Simulation summary

1. Sc₆Ge₂SiS₃ (C2/m, #12): r2SCAN meta-GGA elastic constant C44 70.4 GPa, elastic constant C55 46.0 GPa, elastic constant C66 43.0 GPa, elastic constant C15 8.1 GPa, elastic constant C25 -3.5 GPa, elastic constant C35 -14.7 GPa
2. Fe₂PdO₅ (C2/c, #15): r2SCAN+U elastic constant C46 0.0 GPa
3. PdRh₂Te₄ (C2/m, #12): r2SCAN meta-GGA elastic constant C11 103 GPa, elastic constant C12 56.9 GPa, elastic constant C13 52.8 GPa, elastic constant C22 148 GPa, elastic constant C23 75.6 GPa, elastic constant C33 122 GPa
4. monoclinic K₃YF₆: r2SCAN meta-GGA elastic constant C46 -1.6 GPa
5. Ca₃PdN (Pm3̄m, #221): r2SCAN meta-GGA elastic constant C11 122 GPa, elastic constant C12 29.0 GPa, elastic constant C44 26.6 GPa
6. Dy(HCO₂)₃ (R3m, #160): r2SCAN meta-GGA elastic constant C11 157 GPa, elastic constant C12 83.3 GPa, elastic constant C13 57.4 GPa, elastic constant C33 146 GPa, elastic constant C44 38.5 GPa, elastic constant C14 -8.3 GPa
7. Pd3Ga2Al8 (Cmmm): r2SCAN meta-GGA elastic constant C44 71.9 GPa, elastic constant C55 47.3 GPa, elastic constant C66 54.9 GPa
8. AgMnS₂ (C2/m, #12): r2SCAN meta-GGA (remark: elastically unstable) elastic constant C11 92.0 GPa, elastic constant C12 31.0 GPa, elastic constant C13 45.7 GPa, elastic constant C22 82.8 GPa, elastic constant C23 47.9 GPa, elastic constant C33 207 GPa